Computed values

Within rev-vdW-DF2//r²SCAN+rVV10, the reaction O-H* + SiMe3(NC4H8) → O-SiMe3* + pyrrolidine (first ligand exchange) on OH-terminated α-cristobalite SiO2(101), 4.9 single SiOH/nm² (1.63 nm² cell) (remark: not checked against measurements; includes a rearrangement after desorption; the by-product is still bonded) is found to have a desorption energy of the volatile product of -0.27 eV.